DFT results

La2AlLuO6 [Pm]
functional: GGA-PBE
mean electron mass: 0.53 m_e

GaN₄Y₃ [No. 215]
functional: LDA
mean electron mass: 0.27 m_e